{"formula": "gaseous PbBr", "case": "name: lead monobromide", "xc": "ωB97X-D3(BJ)", "Hirshfeld charge on the Pb atom [e]": 0.28, "Hirshfeld charge on the Br atom [e]": -0.28, "Hirshfeld spin population on the Pb atom": 0.93, "Hirshfeld spin population on the Br atom": 0.07}
{"formula": "gaseous PbOF2⁺", "case": "doublet, cation of: difluorooxolead", "xc": "ωB97X-D3(BJ)", "Hirshfeld charge on the Pb atom [e]": 1.29, "Hirshfeld charge on the O atom [e]": 0.01, "Hirshfeld charge on each F atom [e]": -0.15, "Hirshfeld spin population on the Pb atom": 0.01, "Hirshfeld spin population on the O atom": 1.05, "Hirshfeld spin population on each F atom": -0.03}